Computed values

BaPdAl3 [I4mm] by r2SCAN -> mean atoms-in-molecules (AIM) basin volume for Ba 25.6 Å3, mean atoms-in-molecules (AIM) basin volume for Pd 31.7 Å3, mean atoms-in-molecules (AIM) basin volume for Al 18.3 Å3
Nb2Te3Se [P-6m2] by r2SCAN+rVV10 -> calculated electronic band gap 0.00 eV
Cs2NpO2S2 [C2/m] by r2SCAN+rVV10 -> valence-band hole effective mass at an angle of 7° to a 20 mₑ
MnVSe4 [C2/m] by r2SCAN+rVV10 -> C11 46.1 GPa, C12 31.5 GPa, C13 29.6 GPa, C22 113 GPa, C23 23.2 GPa, C33 95.6 GPa
Cs2NiTe2 [Immm] by HSE06 -> calculated E_g (direct) 2.39 eV, calculated E_g^SOC 1.48 eV, calculated lowest direct energy gap with spin–orbit effects 2.35 eV
C4H16Cl2CuN4O8 [P-1] by r2SCAN+rVV10 -> calculated E_g (direct) 2.51 eV
Fe7Ga [I4/mmm] by r2SCAN -> CIELAB lightness L* 77, CIELAB a* 0.00, b* (CIELAB color) 1, CIELAB chroma 1
NaSr2IrO6 [P21/c] by r2SCAN -> conduction-band effective mass 8.40 mₑ
CaMg2(SO4)3 [P63/m] by r2SCAN -> S 3p orbital occupancy per atom 1.2, VBM-referenced center of mass of the occupied S 3p partial DOS -5.96 eV, O 2p orbital occupancy per atom 5.0, VBM-referenced center of mass of the occupied O 2p partial DOS -2.67 eV
Rb4U3O10 [Cmmm] by r2SCAN+U -> μ_0M_s 0.039 T
Li4RhH5 [I4/mmm] by r2SCAN -> average net Bader charge per Li atom 0.86 e, average net Bader charge per Rh atom -0.33 e, average net Bader charge per H atom -0.62 e
Pb2MgFeO6 [R3] by r2SCAN+U -> Pb 6s PDOS at E_F (states/eV/Pb atom) 0.071, Pb 6p PDOS at E_F (states/eV/Pb atom) 0.007, Fe 3d PDOS at E_F (states/eV/Fe atom) 0.050, O 2p PDOS at E_F (states/eV/O atom) 0.042
KMo2S4 [P2] by HSE06 -> calculated E_g (direct) 1.14 eV, calculated E_g^SOC 0.70 eV
La2CuSi3 [Imm2] by r2SCAN -> electric field gradient (EFG) V_zz at copper nuclei 4.05 ×10²¹ V/m², η_Q(Cu) 0.30, size of the Cu NMR quadrupolar coupling C_Q 21.6 MHz, highest Cu NQR frequency 10.9 MHz
MgPt2Al2 [Pmmn] by r2SCAN -> C44 59.8 GPa, C55 53.9 GPa, C66 12.8 GPa
C6H14ClNO6 [P21] by r2SCAN+rVV10 -> splitting of the top two valence bands 0.00 eV
C7H11NO4 [P21] by r2SCAN+rVV10 -> G-modulus 10.5 GPa, Young's modulus of elasticity 26.7 GPa, Poisson's coefficient ν 0.28, volumetric mass density 1.62 g cm⁻³, bulk modulus of elasticity 18.1 GPa, universal anisotropic index 2.0
Er5NiPb3 [P63/mcm] by r2SCAN -> worst-axis ρ_0λ 35.2 ×10⁻¹⁶ Ω m²
MoMn2 [Fd-3m] by r2SCAN -> ΔE_f 0.13 eV per atom
Sc2Au3Al5 [Cmc21] by r2SCAN -> D(E_F) 0.28 per eV per atom
Ti2InN [R-3m] by r2SCAN -> interband ε_2 at 0.5 eV 48, interband ε_2 at 0.75 eV 37, interband ε_2 at 1 eV 32, interband ε_2 at 1.25 eV 28, interband ε_2 at 1.5 eV 24, interband ε_2 at 2 eV 21
Sr2AgF6 [P-1] by r2SCAN -> C45 6.3 GPa, C46 -2.4 GPa, C56 -1.1 GPa
AgCrTiS4 [P2/m] by r2SCAN shifted to the HSE06 gap -> calculated absorption onset relative to the band gap 0.01 eV, energy at which direct absorption first reaches 10 per micrometre 1.45 eV, direct-transition absorption coefficient α(589 nm) 32 per μm, theoretical maximum power conversion efficiency of a 0.5 μm thick solar cell from direct absorption 30.9 %
Ca4PdIn3 [P4/mmm] by r2SCAN -> real part of the dielectric function at 633 nm -10, ε_2 at 633 nm 9.7